r²SCAN gives an Au substitutional on Co in CaCoSi (P4/nmm, No. 129) (1 in 8) a mean density of states in a window of roughly ±0.4 eV centred on EF of 0.561 states/eV per atom.
GGA-PBEsol predicts that a (010) film of CaPb2Te3 (about 10 Å thick, with Sr for the outermost Ca) has a valence band maximum below the vacuum level of 4.4 eV.
SevenNet-0 (machine-learned potential) predicts that a neutral F interstitial in Ga5AlN6 (C222, No. 21) (24-atom cell, from the pure elements) has an E_form of 0.6 eV.
MGGAC gives the (11-20) facet of MgCuS2 (P3m1, No. 156) (5.7 Å film) a mean density of states in a window of roughly ±0.2 eV centred on EF of 0.799 states/eV per atom.
r²SCAN+rVV10 predicts that Zr4PN2 (Cmcm, No. 63) has a mean density of states in a window of roughly ±0.4 eV centred on EF of 0.440 states/eV per atom.
mBEEF gives a Hf substitutional on Ta (next to 8 Ta) in Ta7Mo (Cmmm, No. 65) (3.57% Hf) a mean density of states in a window of roughly ±0.4 eV centred on EF of 1.216 states/eV per atom.
r²SCAN+SOC predicts that the (010) facet of Sr2AgAl (P21/m, No. 11) (4.7 Å film) has a mean density of states in a window of roughly ±0.2 eV centred on EF of 0.779 states/eV per atom.
DSH predicts that a neutral O interstitial in MgGa2SnN4 (Pm, No. 6) (32-atom cell) has a calculated widest band gap in the vicinity of the Fermi level of 2.691 eV and a calculated E_gap (HOMO-LUMO) of 2.691 eV.
r²SCAN+D3(BJ) gives the (100) facet of Na3VBr6 (C2, No. 5) (13.4 Å film) a valence band maximum below the vacuum level of 6.0 eV.
r²SCAN predicts that an Ir substitutional on Cu in 3R-copper aluminum dioxide (1 in 16) has a unit cell dimension a of 2.844 Å, a c of 17.04 Å, an average nearest-neighbor distance at the 2-coordinate dopant site of 1.974 Å and a relative change in volume per atom of 0.544 %.
GGA-PBEsol gives ordered Hf0.5Ti1.5Mn (P4/mmm, No. 123) a mean density of states in a window of roughly ±0.2 eV centred on EF of 1.191 states/eV per atom.
GGA-PBEsol predicts that a Co substitutional on Cr in YbCr4Al8 (I4/mmm, No. 139) (25% Co) has a DOS spin polarization near EF of -2.91 %, a total spin magnetic moment of the cell of 4.175 μB and a largest on-site spin moment of 2.015 μB.